tetragonal In<sub>3</sub>GaSb<sub>4</sub> (indium gallium antimonide) (I-42m, tetragonal) was studied in r²SCAN+rVV10, where its energy of formation equals -0.20 eV/atom.